step in which adsorbed CCHCHCHCHCC and adsorbed O react to give adsorbed CCCHCHCHCC and adsorbed OH on Mo(110)
functional: harmonic transition-state theory on r²SCAN+rVV10//rev-vdW-DF2
remark: the same calculation in rev-vdW-DF2 missed its lab check on barriers
200 °C forward rate constant per site at unit coverages, log10(k/s⁻¹): -7.8
300 °C forward rate constant per site at unit coverages, log10(k/s⁻¹): -4.1
400 °C forward rate constant per site at unit coverages, log10(k/s⁻¹): -1.5
base-10 logarithm of the per-site reverse rate constant in s⁻¹ at 300 °C and unit coverages: 3.8

surface reaction HI* + O* → OH* + I* on the Si-terminated tetragonal MoSi<sub>2</sub>(112) surface
functional: harmonic transition-state theory on r²SCAN+rVV10//rev-vdW-DF2
remark: the same calculation in rev-vdW-DF2 missed its lab check on barriers; the surface itself rearranges
200 °C forward rate constant per site at unit coverages, log10(k/s⁻¹): 12.8
300 °C forward rate constant per site at unit coverages, log10(k/s⁻¹): 12.6
400 °C forward rate constant per site at unit coverages, log10(k/s⁻¹): 12.4
base-10 logarithm of the per-site reverse rate constant in s⁻¹ at 300 °C and unit coverages: -3.3

reaction Ru(tmm)(CO)3* → Ru(tmm)(CO)2* + CO* on Ru(0001) precovered with 3.1 tmm per nm², 1.59 nm² cell, tmm: trimethylenemethane
functional: harmonic transition-state theory on rev-vdW-DF2
remark: this method missed its lab check on clean surfaces' barriers; getting through the layer probably has a higher barrier; may be too fast, as any rise to the separated fragments isn't counted
lg(k<sub>fwd</sub>/s⁻¹) at 200 °C: 0.6
lg(k<sub>fwd</sub>/s⁻¹) at 300 °C: 2.1
lg(k<sub>fwd</sub>/s⁻¹) at 400 °C: 3.2
log₁₀ of the reaction probability per gas-surface collision at 300 °C, without blocking by the layer: -11.2

the reaction PtCl2(CO)2* + SiH3* → PtCl(CO)2* + SiH3Cl* on Si-terminated PtSi(011) (axes b < a < c)
functional: harmonic transition-state theory on RPBE//rev-vdW-DF2
remark: a pose with a barely broken bond is lower; the barrier may be far too high, as the path may not begin at the reactant's lowest pose; further bonds break past the saddle
200 °C forward rate constant per site at unit coverages, log10(k/s⁻¹): 12.5
300 °C forward rate constant per site at unit coverages, log10(k/s⁻¹): 12.3
400 °C forward rate constant per site at unit coverages, log10(k/s⁻¹): 12.2

H-loss step CH<sub>3</sub>NH<sub>2</sub>* → CH<sub>3</sub>NH* + H* on the ScSi(010) slab (Sc/Si-terminated, bulk cell edges c < a < b)
functional: harmonic transition-state theory on optB88-vdW//rev-vdW-DF2
remark: the same calculation in rev-vdW-DF2 missed its lab check on barriers; the program warned about an electronic state
lg(k<sub>fwd</sub>/s⁻¹) at 200 °C: 3.7
lg(k<sub>fwd</sub>/s⁻¹) at 300 °C: 5.1
lg(k<sub>fwd</sub>/s⁻¹) at 400 °C: 6.2

conversion of the ring species cyclo[CH<sub>2</sub>CH<sub>2</sub>CH<sub>2</sub>CH<sub>2</sub>CH<sub>2</sub>CH<sub>2</sub>CH<sub>2</sub>CH<sub>2</sub>]* to cyclo[CH<sub>2</sub>CH<sub>2</sub>CH<sub>2</sub>CH<sub>2</sub>CH<sub>2</sub>CH<sub>2</sub>CH<sub>2</sub>CH]* with release of H* onto Rh(111)
functional: harmonic transition-state theory on RPBE//rev-vdW-DF2
remark: the reactant is unbound in this method, so this means little
lg(k<sub>fwd</sub>/s⁻¹) at 200 °C: 4.7
lg(k<sub>fwd</sub>/s⁻¹) at 300 °C: 6.1
lg(k<sub>fwd</sub>/s⁻¹) at 400 °C: 7.2

the reaction Al(N(CH3)2)(Cp)* → Al(Cp)* + N(CH3)2* on Al/Sc-terminated Al3Sc(111)
functional: harmonic transition-state theory on RPBE//rev-vdW-DF2
lg(k<sub>fwd</sub>/s⁻¹) at 200 °C: 7.5
lg(k<sub>fwd</sub>/s⁻¹) at 300 °C: 8.6
lg(k<sub>fwd</sub>/s⁻¹) at 400 °C: 9.3
base-10 logarithm of the per-site reverse rate constant in s⁻¹ at 300 °C and unit coverages: 6.8

SiBrI<sub>2</sub>* → SiBrI* + I* on the Si-terminated NbSi<sub>2</sub>(10-12) surface
functional: harmonic transition-state theory on RPBE//rev-vdW-DF2
lg(k<sub>fwd</sub>/s⁻¹) at 200 °C: 11.5
lg(k<sub>fwd</sub>/s⁻¹) at 300 °C: 11.7
lg(k<sub>fwd</sub>/s⁻¹) at 400 °C: 11.8
base-10 logarithm of the per-site reverse rate constant in s⁻¹ at 300 °C and unit coverages: 7.5

the reaction Ti(NH)Cl* → Ti(HCl)N* on N/Ti-terminated TiN(100)
functional: harmonic transition-state theory on RPBE//rev-vdW-DF2
remark: probably too high; no saddle, and the path may rise further; a reactant or product has no intact minimum
lg(k<sub>fwd</sub>/s⁻¹) at 200 °C: -14.3
lg(k<sub>fwd</sub>/s⁻¹) at 300 °C: -9.3
lg(k<sub>fwd</sub>/s⁻¹) at 400 °C: -5.8

the reaction POF3* → PF3* + O* on Ir(111) precovered with 2.9 PF3 per nm², 1.03 nm² cell
functional: harmonic transition-state theory on RPBE//rev-vdW-DF2
remark: the reactant is unbound in this method, so this means little
lg(k<sub>fwd</sub>/s⁻¹) at 200 °C: 12.7
lg(k<sub>fwd</sub>/s⁻¹) at 300 °C: 12.7
lg(k<sub>fwd</sub>/s⁻¹) at 400 °C: 12.8

elementary step CH<sub>3</sub>C* → CH<sub>2</sub>C* + H* on the Ni-terminated (100) surface of δ-Ni<sub>2</sub>Si (axes b < a < c)
functional: harmonic transition-state theory on optB88-vdW//rev-vdW-DF2
remark: the same calculation in rev-vdW-DF2 missed its lab check on barriers
lg(k<sub>fwd</sub>/s⁻¹) at 200 °C: 8.9
lg(k<sub>fwd</sub>/s⁻¹) at 300 °C: 9.7
lg(k<sub>fwd</sub>/s⁻¹) at 400 °C: 10.2
base-10 logarithm of the per-site reverse rate constant in s⁻¹ at 300 °C and unit coverages: 9.1

the reaction SiH2Cl2* → SiHCl2* + H* on Si-terminated C54-TiSi2(111) precovered with 8.8 Br per nm², 1.36 nm² cell
functional: harmonic transition-state theory on optB88-vdW//rev-vdW-DF2
remark: the same calculation in rev-vdW-DF2 missed its lab check on clean surfaces' barriers; the surface itself rearranges; the layer rearranges into a lower form than its reference; the layer has a lower arrangement that the search missed; counts from the reactant's rearranged layer; the top may be too high, as its layer is in a higher form than the reactant's; the search may have missed a lower arrangement of the layer; may include a further rebuilding of the surface; the layer is metastable
lg(k<sub>fwd</sub>/s⁻¹) at 200 °C: -8.0
lg(k<sub>fwd</sub>/s⁻¹) at 300 °C: -4.5
lg(k<sub>fwd</sub>/s⁻¹) at 400 °C: -2.1